Task: estimate the DFT (LDA) result for CdGe2Br6 (No. 164) (remark: doubtful).
Answer: directionally averaged hole effective mass (harmonic mean) 1.569 m_0

Q: What does DFT (LDA) give for Cd5ZnTe6 (P3m1) (+1.5% biaxial strain in the (11-20) plane)?
A: The directionally averaged hole effective mass (harmonic mean) is 0.145 m_0 and the direction-averaged in-plane stress σ_ip (positive for tension) is 1.104 GPa.